First-principles data

Within r2SCAN, silicon nitride (P6_3/m, no. 176) (β-Si3N4-type structure, in biaxial tension in (11-20), equal strains in the plane, free along its normal) is found to have a volume change (at 0.8% biaxial strain) of 1.0 %, a volume change (at 2% biaxial strain) of 2.6 %, a volume change (at 4% biaxial strain) of 5.2 %, a volume change (at 6% biaxial strain) of 7.7 %, a volume change (at 8% biaxial strain) of 10.2 % and a volume change (at 10% biaxial strain) of 12.6 %.

The reaction Mo(PhEt)2 → C16H19Mo* + H* (by C-H scission; Mo(PhEt)2 = bis(ethylbenzene)molybdenum) at a full inhibitor layer of aniline (bound by aniline → C6H6N* + ½ H2; 2.0 per nm²) on bare W(110) (1.48 nm² cell, gas at 10 Pa) was studied in transition-state theory on rev-vdW-DF2//r2SCAN+rVV10 (remark: not checked against measurements; a structure isn't fully relaxed; with estimated vibrations), where its log10 of the reaction probability per collision (250 °C) equals 0.0.

Within scalar-relativistic r2SCAN, the Ar + Ba system (two neutral atoms in free space) (lowest electronic state found, positive if the Ba end is positive) is found to have a dipole moment (0.25 Å apart) of 2.01 D, a dipole moment (0.3 Å apart) of 0.89 D, a dipole moment (0.35 Å apart) of 0.49 D, a dipole moment (0.4 Å apart) of -2.39 D, a dipole moment (0.45 Å apart) of -4.93 D and a dipole moment (0.5 Å apart) of -5.37 D.

CH2CCHCCH2 adsorbed on Al/Ni-terminated NiAl(110) was studied in optB88-vdW//rev-vdW-DF2 (remark: the same calculation in rev-vdW-DF2 missed its lab check), where its formation energy (against CH4(g) and H2(g)) equals 5.79 eV.